DFT results

## (103) tetragonal Th2SbN2 surface in I4/mmm, No. 139
DFT-r2SCAN results
surface energy: 0.83 J/m²

## (001) tetragonal Hg3In3As4Se2 surface in P-4m2, No. 115
DFT-PBE results
surface energy: 0.14 J/m²

## LiTlO2 in R-3m, (11-26) surface
r²SCAN+rVV10 results
surface energy: 0.81 J/m²

## (0001) trigonal CaY2Cu3Si3 surface in P3m1, No. 156, alt. termination
DFT-r2SCAN results
surface energy: 1.36 J/m²

## (10-11) hexagonal CeRh3B2 surface in P6/mmm, No. 191
DFT-PBE results
surface energy: 1.69 J/m²

## (011) orthorhombic CaAgSb surface in Pnma, No. 62
DFT-PBE results
surface energy: 0.66 J/m²

## (10-10) hexagonal Zr3Nb2Ga4 surface in P63/mcm, No. 193
DFT-r2SCAN results
surface energy: 1.79 J/m²

## tetragonal Sr2O(O2) in P4/mmm, No. 123, (100) face
r²SCAN+rVV10 results
remark: perhaps lowered by a distortion
surface energy: 0.96 J/m²

## SrCaPt in F-43m, (331) surface
r²SCAN+rVV10 results
surface energy: 0.73 J/m²

## (10-12) hexagonal Lu5Ir3 surface in P63/mcm, No. 193
DFT-r2SCAN results
surface energy: 1.16 J/m²

## (101) tetragonal Hf2Ga surface in I4/mcm, No. 140
r²SCAN+rVV10 results
surface energy: 2.22 J/m²

## hexagonal BN (boron nitride) in P63/mmc, No. 194, (0001) face
r²SCAN+rVV10 results
surface energy: 0.16 J/m²

## (111) orthorhombic PtBeSi surface in Pnma, No. 62
DFT-r2SCAN results
remark: perhaps lowered by a distortion
surface energy: 1.00 J/m²

## (001) PbFCl-type calcium hydride chloride surface in P4/nmm, No. 129
r²SCAN+rVV10 results
surface energy: 0.25 J/m²

## (111) cubic perovskite YRh3B surface
r²SCAN+rVV10 results
surface energy: 2.51 J/m²

## (103) tetragonal BaPtSi3 surface in I4mm, No. 107
DFT-r2SCAN results
surface energy: 0.89 J/m²

## (10-14) calcite lutetium borate surface in R-3c, No. 167
r²SCAN+rVV10 results
surface energy: 1.17 J/m²

## Ni3Sb2Se2 in C2/m, (103) surface, no spin
DFT-r2SCAN results
surface energy: 0.50 J/m²

## CeZr3 in Pm-3m, (110) surface
DFT-PBE results
surface energy: 1.49 J/m²

## La2Ir3Pt in R-3m, (10-11) surface
DFT-r2SCAN results
surface energy: 1.70 J/m²

## AcAlF6 in R-3, (11-20) surface
r²SCAN+rVV10 results
surface energy: 0.68 J/m²

## (01-12) rhombohedral Hf3Cu3Sn3Sb surface in R3c, No. 161
DFT-r2SCAN results
surface energy: 1.23 J/m²

## (111) cubic Au2CuAl surface in Fm-3m, No. 225
DFT-r2SCAN results
surface energy: 1.23 J/m²

## (111) monoclinic TlPb2Cl2F5 surface in C2/m, No. 12
r²SCAN+rVV10 results
remark: perhaps lowered by a distortion
surface energy: 0.10 J/m²